{"compound": "lithium nickel vanadate", "space_group": "#62", "measured": "LiNiVO4 (spinel, Fd-3m): density 4.328 g/cm³ (X-ray density)", "method": "r²SCAN+U", "mass per unit volume [g/cm3]": 4.07, "energy relative to competing phases [meV per atom]": 36}
{"compound": "Bi3CrGeVO12", "space_group": "P21/m", "method": "r²SCAN", "mass per unit volume [g/cm3]": 6.09, "energy relative to competing phases [meV per atom]": 18, "cohesive energy of the solid [eV atom⁻¹]": 4.73}
{"compound": "Ca7H12Cl2", "space_group": "#174", "method": "r²SCAN", "mass per unit volume [g/cm3]": 2.20, "energy relative to competing phases [meV per atom]": -6, "cohesive energy of the solid [eV atom⁻¹]": 3.14}
{"compound": "SrCo4Si2", "space_group": "#129", "method": "r²SCAN", "mass per unit volume [g/cm3]": 5.68, "energy relative to competing phases [meV per atom]": 7, "cohesive energy of the solid [eV atom⁻¹]": 4.61, "density of states at the Fermi level [per eV per atom]": 0.37}
{"compound": "VMnFeSi", "space_group": "F-43m", "method": "r²SCAN", "mass per unit volume [g/cm3]": 7.25, "energy relative to competing phases [meV per atom]": -29, "cohesive energy of the solid [eV atom⁻¹]": 4.72}
{"compound": "LiMoO2", "space_group": "#166", "method": "r²SCAN+U", "mass per unit volume [g/cm3]": 5.51, "energy relative to competing phases [meV per atom]": -32}
{"compound": "Sr16Te15", "space_group": "#229", "system": "ISPIN = 1", "method": "r²SCAN+rVV10", "mass per unit volume [g/cm3]": 4.68, "cohesive energy of the solid [eV atom⁻¹]": 4.17}
{"compound": "CaMg2F6", "space_group": "#162", "method": "r²SCAN", "mass per unit volume [g/cm3]": 3.00, "energy relative to competing phases [meV per atom]": 25, "cohesive energy of the solid [eV atom⁻¹]": 5.14}
{"compound": "(NH4)4KMgZn6In2F21", "space_group": "#5", "method": "r²SCAN", "mass per unit volume [g/cm3]": 4.01, "energy relative to competing phases [meV per atom]": 15, "cohesive energy of the solid [eV atom⁻¹]": 3.62}
{"compound": "CuInSiS4", "space_group": "#82", "method": "r²SCAN", "mass per unit volume [g/cm3]": 3.64, "energy relative to competing phases [meV per atom]": -7, "cohesive energy of the solid [eV atom⁻¹]": 3.95}
{"compound": "Ba2HfSnO6", "space_group": "#225", "method": "r²SCAN+rVV10", "mass per unit volume [g/cm3]": 7.82, "energy relative to competing phases [meV per atom]": -9, "cohesive energy of the solid [eV atom⁻¹]": 6.33}
{"compound": "Mg2TiO4", "space_group": "P4122", "measured": "density 3.52 g/cm³ (tetragonal)", "method": "r²SCAN", "mass per unit volume [g/cm3]": 3.57, "energy relative to competing phases [meV per atom]": 6, "cohesive energy of the solid [eV atom⁻¹]": 5.94}
{"compound": "La2Mg16Al", "space_group": "#160", "method": "r²SCAN", "mass per unit volume [g/cm3]": 2.50, "energy relative to competing phases [meV per atom]": 19, "cohesive energy of the solid [eV atom⁻¹]": 2.14, "density of states at the Fermi level [per eV per atom]": 0.29}
{"compound": "Hf3Sn2C2", "space_group": "P-3m1", "method": "r²SCAN", "mass per unit volume [g/cm3]": 10.95, "energy relative to competing phases [meV per atom]": 51, "cohesive energy of the solid [eV atom⁻¹]": 6.60, "density of states at the Fermi level [per eV per atom]": 0.20}
{"compound": "Cs2S3O10", "space_group": "#2", "method": "r²SCAN+rVV10", "mass per unit volume [g/cm3]": 3.36, "energy relative to competing phases [meV per atom]": 0, "cohesive energy of the solid [eV atom⁻¹]": 4.31}
{"compound": "LiY2AgTe4", "space_group": "P21", "method": "r²SCAN+rVV10", "mass per unit volume [g/cm3]": 5.65, "energy relative to competing phases [meV per atom]": 26, "cohesive energy of the solid [eV atom⁻¹]": 4.22}
{"compound": "NiPt", "space_group": "#10", "method": "r²SCAN", "mass per unit volume [g/cm3]": 15.90, "energy relative to competing phases [meV per atom]": 28, "cohesive energy of the solid [eV atom⁻¹]": 5.27, "density of states at the Fermi level [per eV per atom]": 0.77}
{"compound": "CsLiO", "space_group": "#129", "method": "optB86b-vdW", "mass per unit volume [g/cm3]": 4.86, "energy relative to competing phases [meV per atom]": 17}
{"compound": "TmCoGa5", "space_group": "#123", "method": "r²SCAN", "mass per unit volume [g/cm3]": 8.27, "energy relative to competing phases [meV per atom]": -9, "density of states at the Fermi level [per eV per atom]": 0.25}
{"compound": "L21 Co2NbGa", "method": "r²SCAN", "mass per unit volume [g/cm3]": 8.97, "energy relative to competing phases [meV per atom]": -107, "cohesive energy of the solid [eV atom⁻¹]": 5.00, "density of states at the Fermi level [per eV per atom]": 0.20}
{"compound": "KLi2Pt6Al12", "space_group": "#166", "method": "r²SCAN", "mass per unit volume [g/cm3]": 6.88, "energy relative to competing phases [meV per atom]": 15, "cohesive energy of the solid [eV atom⁻¹]": 4.75, "density of states at the Fermi level [per eV per atom]": 0.32}
{"compound": "RbHf2TaN4", "space_group": "P-6m2", "method": "r²SCAN+rVV10", "mass per unit volume [g/cm3]": 10.78, "energy relative to competing phases [meV per atom]": 43, "cohesive energy of the solid [eV atom⁻¹]": 6.75}
{"compound": "rhodium phosphate", "space_group": "#63", "method": "r²SCAN", "mass per unit volume [g/cm3]": 5.15, "energy relative to competing phases [meV per atom]": 11, "cohesive energy of the solid [eV atom⁻¹]": 5.07}
{"compound": "Sc2Hf5TiN8", "space_group": "#123", "method": "LDA", "mass per unit volume [g/cm3]": 10.96, "energy relative to competing phases [meV per atom]": 17, "density of states at the Fermi level [per eV per atom]": 0.30}